DFT results

crystal  space group  system  functional  remark  result  experiment
monoclinic Mg2Cd2HgTe5  Cm  -1% (001) biaxial strain  DFT-LDA  -  hole mass (harmonic mean over directions) 0.209 m_e  -
cubic LuN2  Fm-3m  with the lattice vectors of NpN2  HSE06 hybrid DFT  -  theoretical band gap 0.0 eV  -
tetragonal Sr2IrPt3Al4  P-4m2  -  HSE06 hybrid DFT  -  bulk modulus 109 GPa  -
orthorhombic Ti5MoFe6  Immm  uniaxially strained by +3.6% along [100], zero transverse strain  DFT (PBEsol)  -  magnetic moment 0.1 μB per atom  -
orthorhombic KInS2  Pccn  with the lattice vectors of AgInS2  r2SCAN meta-GGA  doubtful: a control may not isolate what it is meant to, or may not be quite as described  theoretical smallest direct gap 2.019 eV  -
monoclinic Hf2Nb3Te4  Cm  +1.2% shear deformation between [001] and [010]  r²SCAN+D3(BJ)-ATM  -  density of states within about 0.2 eV of the Fermi level 0.392 states/eV per atom  -
tetragonal Pb4As2O  I4mm  with the lattice vectors of Ba4As2O  WC  -  theoretical smallest direct gap 0.335 eV  -
tetragonal Hf3ZrO8  P-4m2  with the lattice vectors of Hf3TiO8  HSE06 hybrid DFT  -  theoretical smallest direct gap 6.187 eV  -
trigonal LaLuCu2Ni2  P-3m1  -  r2SCAN meta-GGA  -  volume 18 Å³ per atom  -
trigonal Pt7Ni2  P-31m  FM ordering  DFT-LDA  -  density of states within about 0.4 eV of the Fermi level 1.537 states/eV per atom; spin polarisation near the Fermi level -22.17 %; largest spin moment on one atom 0.720 μB  -
trigonal Cd2SnS3  P-3m1  -  MACE-MPA-0 (machine-learned potential)  -  volume 22 Å³ per atom  -
trigonal HfV3Cd2C2  P3m1  -  PBEsol+DMFT  -  largest lasting moment of a d shell in the paramagnet 0.301 μB; largest instantaneous moment of a d shell 1.841 μB; mass enhancement of the quasiparticles 1.225  -
trigonal Zr3PtS6Se2  P3m1  -3% (0001) biaxial strain  r²SCAN+D3(BJ)  -  theoretical band gap 0.4 eV  -
A-Gd2O3  -  +1.6% (11-20) biaxial strain  r2SCAN meta-GGA  -  magnetic moment 2.8 μB per atom  -
tetragonal Pt4S  P-42_1c  at 2.5 GPa  r2SCAN meta-GGA  -  density of states within about 0.2 eV of the Fermi level 0.470 states/eV per atom  -
monoclinic C4O2Se4  P2_1/c  +1.5% (010) biaxial strain  PBEsol+D3(BJ)  -  hole mass (harmonic mean over directions) 4.427 m_e  -
tetragonal Mg2ZnBN3  I4/mmm  -  HSE06 hybrid DFT  doubtful  theoretical smallest direct gap 1.006 eV  -
HfNbVTe6  P3m1  -  r²SCAN+rVV10  -  formation energy -0.6 eV per atom  -
triclinic Ta2Mo8AlNi  P-1  -  EAM (force field)  -  bulk modulus 197 GPa  -
tetragonal NiPt5Zn4  P4/mmm  -  DFT (PBEsol)  -  formation energy -0.5 eV per atom  -
BaSrMg5Cd5  Pmmm  -  r2SCAN meta-GGA  -  formation energy -0.2 eV per atom  -
hexagonal Ir3GaGe2  P6/mmm  -  MACE-MPA-0 (machine-learned potential)  -  lowest optical phonon at the zone centre (negative if imaginary) -83.85 cm⁻¹  -
Ga4PAsBiSb  Pm  -  PET-MAD-S 1.6 (machine-learned potential)  -  volume 26 Å³ per atom  -
Mn2MoN  R3m  -2% biaxial strain in the (11-20) plane  CHGNet 0.3.0 (machine-learned potential)  -  energy relative to the unstrained cell 5.877 meV/atom; mean in-plane stress, positive in tension -3.952 GPa  -
CuAlO2  C2  -  r2SCAN meta-GGA  doubtful: it includes the strain energy of another functional's geometry  formation energy -2.1 eV per atom  -
kesterite Cu2ZnSnSe4  I-4  +0.75% biaxial strain in the (110) plane  HSE06 hybrid DFT  -  theoretical smallest direct gap 0.763 eV  unstrained Cu2ZnSnSe4 (tetragonal, I-4): band gap = 1.0 eV
Fe5Ir  Amm2  -  optB86b-vdW  doubtful: it includes the strain energy of another functional's geometry  formation energy 0.0 eV per atom  -
tetragonal ZnGaAlS4  I-4  -2.4% (001) biaxial strain  MACE-MPA-0 (machine-learned potential)  -  energy relative to the unstrained cell 5.117 meV/atom; mean in-plane stress, positive in tension -1.639 GPa  -
rhombohedral In7P2As4Sb  R3m  at 6 GPa  N12  -  volume 26 Å³ per atom  -
monoclinic C2H6Mg  P2_1/c  -  DD-RSH-CAM  -  theoretical smallest direct gap 4.934 eV  -
orthorhombic SiBr3At  Pmn2_1  -  HSE06+D3  -  theoretical band gap 4.1 eV  -
orthorhombic GeH3Cl  Cmc2_1  +1% (001) biaxial strain  PET-OMat-S+D3(BJ) (machine-learned potential)  -  volume 16 Å³ per atom  -